First-principles data

- Na2In2GeS6 in #9: revPBE+D3 E_form -0.80 eV atom⁻¹